Calculated properties

Li4Sr4As3P [No. 6], under an applied pressure of 3 GPa by PBEsol+D3(BJ) → reciprocal of the direction-averaged inverse hole effective mass 0.305 m0